compound, system, method, remark, diffusion barrier of the W_MoV_Mo pair along [1̄11] [eV], diffusion barrier of the W_MoV_Mo pair along [11̄2] [eV]
interphase-boundary diffusion of W along coincidence-matched Mo(110)/Ta-terminated WC-prototype TaN(0001), "15:14 surface unit cells, twist angle 0.4°, in-plane strain in TaN of 1.4% and -0.7%", r2SCAN, this method missed its lab check; an idealized interface, 1.90, 1.51